Computed values

SCAN predicts that Pt6PbSi2 [P-6] (remark: doubtful: it includes the strain energy of another functional's geometry) has a ΔHf of -0.45 eV per atom.
PBEsol+SOC predicts that HfNb2TiSi8 [Amm2] (remark: doubtful: it includes the strain energy of another functional's geometry) has a ΔHf of -0.57 eV per atom.
SevenNet-0 (machine-learned potential) gives rhombohedral Cu₃NaO₂ [R-3m, #166] a ΔHf of -0.68 eV per atom.
rSCAN gives hexagonal WMoS₂Se₂ [P-6m2, #187] (remark: doubtful: it includes the strain energy of another functional's geometry) a ΔHf of -0.78 eV per atom.
DFT-PBE gives orthorhombic BeSrO₂ [Cmcm, #63] a ΔHf of -2.65 eV per atom.
DFT (LDA) predicts that CuSe [F-43m] (remark: doubtful: it includes the strain energy of another functional's geometry) has a ΔHf of -0.09 eV per atom. Measurements on CuSe (P63/mmc) find a formation enthalpy of -39.5 kJ/mol (298 K).
DFT (r2SCAN) predicts that tetragonal WHfO₄ [P4/mmm, #123] (remark: doubtful: it includes the strain energy of another functional's geometry) has a ΔHf of -2.66 eV per atom.
PET-OMAD-S (machine-learned potential) gives rhombohedral Ga₃Sb₂P₅ [R3m, #160] a ΔHf of -0.15 eV per atom.
DFT (LDA) gives trigonal ordered Si₀.₅Ge₀.₅ [P3m1, #156] a ΔHf of 0.03 eV per atom.
PBE+D3(BJ) gives tetragonal AgBS₂ [I-42d, #122] (remark: doubtful: it includes the strain energy of another functional's geometry) a ΔHf of -0.33 eV per atom.
DFT-PBE predicts that cubic perovskite PbSnO3 [Pm-3m] (remark: doubtful: it includes the strain energy of another functional's geometry) has a ΔHf of -1.33 eV per atom.
rSCAN gives A15 niobium-germanium [Pm-3n, #223] (remark: doubtful: it includes the strain energy of another functional's geometry) a ΔHf of -0.30 eV per atom.